Computed values

With LAK on r2SCAN geometries, we obtain for a Ga atom (bonded to 4 O at 1.81 to 1.86 Å) in amorphous In-Ga-Zn oxide (In:Ga:Zn = 1:1:2) (defect-free, quenched sample 7) (remark: such values missed their lab check; a learned potential made the glass) a quadrupole coupling C_Q of ⁷¹Ga of 9.6 MHz.

Calculations on a Ga atom (bonded to 4 O; 2.63 Å from the defect) at an O vacancy holding one H (charge +1; as H on metal; the missing O was bonded to 2 Ga and 1 Zn; nearest metals Ga at 2.1 Å, Zn at 2.4 Å, Ga at 2.5 Å, Ga at 2.6 Å and Zn at 3.2 Å) in amorphous oxide of Ga and Zn in the atomic ratio 2:1 with HSE06 on r2SCAN geometries (remark: such values missed their lab check; a learned potential made the glass) yield a quadrupole coupling C_Q of ⁷¹Ga of 19.2 MHz.